With r2SCAN+rVV10, we obtain for a neutral Pb-on-Se antisite (Pb_Se) (next to 3 Mg and 3 Sn) in trigonal MgPbSnSe₃ (No. 156) (simulation box of 54 atoms) (remark: doubtful: the moment doesn't fit the electron count, so bands are partly filled on this k-mesh) a net spin moment of the cell of 0.999 μB and a largest spin moment on one atom of 0.163 μB.
With r2SCAN+rVV10, we obtain for monoclinic RuNi₄Al₅ (100) (No. 12) (11.8 Å thick film) a work function of 4.40 eV.